First-principles data

RPBE at r²SCAN's lattice gives the complex formed by boron at the silicon position and phosphorus at the silicon position in β-Si3N4 (space group P63/m, no. 176) (C1 geometry, q = +1) (remark: the defect has a further local mode, which wasn't calculated) a P–N separation averaged over 4 neighbours of the defect's phosphorus atom (84-site supercell, single-k-point sampling) of 1.670 Å and a B–N separation averaged over 2 neighbours of the defect's boron atom (84-site supercell, single-k-point sampling) of 1.574 Å.